{"compound": "bare Cu(111)", "system": "N atom (bonded to 2 C and W, and to Cu of the surface; one of 2 alike) of intact adsorbed W(NtBu)2(NMe2)2, coverage 0.67 per nm²", "method": "RPBE ΔSCF on r2SCAN+rVV10 geometries", "remark": "not checked against measurements", "core-level N 1s binding-energy shift (relative to N bonded to 2 C and W in gaseous W(NtBu)2(NMe2)2, after adding the adsorbate-free surface's work function) [eV]": 0.06}
{"compound": "Si3N4 on polar Al0.25Ga0.75N surfaces", "system": "N atom (bonded to 1 H at 1.03 Å, 2 Si at 1.84 to 2.10 Å and 1 Ga at 2.03 Å; 3.4 Å from the defect's centre; 1.3 Å into the amorphous Si3N4 from the interface at the metal face (0001) of Al0.25Ga0.75N) at a Ga dangling bond (backed by three N) (charge -1; 0.5 Å into the Al0.25Ga0.75N from the interface at the metal face (0001) of Al0.25Ga0.75N) in a stack", "method": "r2SCAN ΔSCF on HSE06 geometries", "remark": "atoms' shifts narrowly missed their lab check; one small model of the interface; the defect has rebonded away from its first site; includes this model's interface dipole", "N 1s binding energy shift referenced to the average in the interior of defect-free Al0.25Ga0.75N [eV]": 0.59}
{"compound": "Al2O3 on GaN(0001)", "system": "N atom (bonded to 3 Ga at 1.84 to 1.85 Å; 2.2 Å from the defect's centre; 3.5 Å into the GaN from the interface at the N face (000-1) of GaN) at a Ga vacancy (charge -3; 4.2 Å into the GaN from the interface at the N face (000-1) of GaN) in a stack", "method": "PBEsol ΔSCF on HSE06 geometries", "remark": "atoms' shifts narrowly missed their lab check; one small model of the interface; the glass has partly ordered", "E_B(N 1s, with defect) − E_B(N 1s, same atom without defect) [eV]": -2.38, "N 1s core-level shift in the initial-state approximation, with respect to the same atom in the absence of the defect [eV]": -2.43, "N 1s chemical shift due to final-state effects, relative to the same atom in the defect-free system [eV]": 0.05}
{"compound": "amorphous Al2O3 surface with OH at an areal density of 7.2 nm⁻²", "system": "N atom (bonded to 2 C and Ta, and to Al of the surface) of intact adsorbed Ta(NMe2)5, surface coverage 0.45 nm⁻²", "method": "r2SCAN ΔSCF on r2SCAN+rVV10 geometries", "remark": "not checked against measurements; one small patch, and a learned potential made the glass; the surface is metastable, as it has a lower form; partly dissociated, with a bond stretched by over 18%; at best metastable, as a reacted form is lower; a bond of the surface opens", "core-level N 1s binding-energy shift relative to N bonded to 2 C and Ta in gaseous Ta(NMe2)5, a mean over 5 such atoms [eV]": 0.24, "initial-state part of the N 1s shift relative to N bonded to 2 C and Ta in gaseous Ta(NMe2)5, a mean over 5 such atoms [eV]": 0.63, "ΔE_FS(N 1s) relative to N bonded to 2 C and Ta in gaseous Ta(NMe2)5, mean over 5 such atoms [eV]": -0.39}
{"compound": "Al2SiO5/GaN(0001)", "system": "N atom (bonded to 3 Ga at 1.94 to 1.95 Å and 1 Ge at 2.02 Å; bonded to the added Ge; 1.6 Å into the GaN from the interface at the Ga face (0001) of GaN) at a Ga dangling bond (backed by three N) with Ge in place of the Ga (charge 0; 0.6 Å into the GaN from the interface at the Ga face (0001) of GaN) in a stack", "method": "r2SCAN ΔSCF on HSE06 geometries", "remark": "atoms' shifts narrowly missed their lab check; one small model of the interface", "E_B(N 1s, with defect) − E_B(N 1s, same atom without defect) [eV]": -0.05}
{"compound": "bare monoclinic HfO2(-111)", "system": "N atom (bonded to 2 C and Zr, and to Hf of the surface; N-C 1.46 to 1.48 Å, N-Zr 2.37 Å, N-surface Hf 2.37 Å) of intact adsorbed ZrCp(NMe2)3, coverage 0.76 per nm²", "method": "r2SCAN ΔSCF on r2SCAN+rVV10 geometries", "remark": "not checked against measurements", "N 1s BE shift relative to the average over 3 N atoms with 2 C and one Zr neighbor in free ZrCp(NMe2)3 molecules [eV]": 0.41, "initial-state part of the N 1s shift (relative to N bonded to 2 C and Zr in gaseous ZrCp(NMe2)3, a mean over 3 such atoms) [eV]": 1.44, "final-state (screening) part of the N 1s shift (relative to N bonded to 2 C and Zr in gaseous ZrCp(NMe2)3, a mean over 3 such atoms) [eV]": -1.03}
{"compound": "wurtzite AlN", "space_group": "P63mc, #186", "system": "Be–H complex (Be_Al–H_i), charge 0, atom: N with 1 H at 1.02 Å and 3 Al at 1.89 Å, 1.0 Å from the defect", "method": "r2SCAN ΔSCF", "remark": "such values missed their lab check", "N 1s BE shift vs. pristine crystal [eV]": 1.00, "initial-state N 1s binding-energy shift with respect to the pristine crystal [eV]": 0.63, "final-state contribution to the N 1s core-level shift relative to the perfect crystal [eV]": 0.37}
{"compound": "hydroxylated (0001) slab of hexagonal La2O3 (OH coverage: 10.0 nm⁻²)", "system": "N atom (in C9H24N3Zr; bonded to 2 C and Zr; accepting an H bond from O; one of 3 alike) of the adsorbed product of the step O-H* + Zr(NEtMe)4 → O-Zr(NEtMe)3* + HNEtMe, surface coverage 0.83 nm⁻²", "method": "PBEsol ΔSCF on r2SCAN+rVV10 geometries", "remark": "not checked against measurements; one of several forms of this termination; the surface is metastable, as it has a lower form; the product may have lower forms; a little less sure, as it converged slowly", "N 1s BE shift (ref. N bonded to 2 C and Zr in TEMAZ gas) [eV]": -1.54}
{"compound": "hexagonal GaN", "system": "Sc–vacancy complex (Sc_Ga–V_N), charge +1, atom: N with 3 Ga at 1.95 Å and 1 Sc at 2.06 Å, 2.1 Å from the defect", "method": "r2SCAN ΔSCF", "remark": "such values missed their lab check", "N 1s BE shift vs. pristine crystal [eV]": 0.07, "initial-state N 1s binding-energy shift with respect to the pristine crystal [eV]": 0.09, "final-state contribution to the N 1s core-level shift relative to the perfect crystal [eV]": -0.02}
{"compound": "(2×1)-reconstructed Si(100) surface with each dimer atom capped by one F", "system": "N atom (in C2H6N; bonded to 2 C, and to Si of the surface) of reacted Sn(NMe2)4 (split into C6H18FN3Sn (with F from the slab, with no bond to the surface) and C2H6N (on Si)), surface coverage 0.85 nm⁻²", "method": "PBEsol ΔSCF on r2SCAN+rVV10 geometries", "remark": "not checked against measurements; other products may be lower", "ΔE_B(N 1s) vs. gas-phase Sn[N(CH3)2]4 (N bonded to 2 C and Sn) [eV]": 0.58}
{"compound": "Si3N4 on the polar faces of GaN", "system": "N atom (bonded to 1 H at 1.02 Å and 3 Ga at 1.93 to 1.95 Å; bonded to the added H; 0.9 Å into the GaN from the interface at the N face (000-1) of GaN) at interstitial H (charge +1; 0.2 Å into the amorphous Si3N4 from the interface at the N face (000-1) of GaN) in a stack", "method": "r2SCAN ΔSCF on HSE06 geometries", "remark": "atoms' shifts narrowly missed their lab check; one small model of the interface", "N 1s binding energy shift referenced to the average in the interior of defect-free GaN [eV]": 1.48}
{"compound": "bare β-Ga2O3(010)", "system": "N atom (in C4H12NSi; bonded to 2 C and Si, and to Ga of the surface) of reacted SiMe2(NMe2)2 (split into C4H12NSi (on Ga and O) and C2H6N (on Ga)), coverage 0.73 per nm²", "method": "r2SCAN ΔSCF on r2SCAN+rVV10 geometries", "remark": "not checked against measurements; the surface is metastable, as it has a lower form; other products may be lower", "N 1s photoemission peak shift on the binding-energy scale, taking N coordinated to 2 C and one Si in vapor-phase SiMe2(NMe2)2 as zero [eV]": 1.76, "N 1s XPS binding energy shift due to initial-state effects, relative to N attached to 2 C and Si in bis(dimethylamino)dimethylsilane (BDMADMS) vapor [eV]": 3.18, "N 1s core-level shift due to final-state relaxation (reference: nitrogen attached to 2 C and one Si in an isolated SiMe2(NMe2)2 molecule) [eV]": -1.42}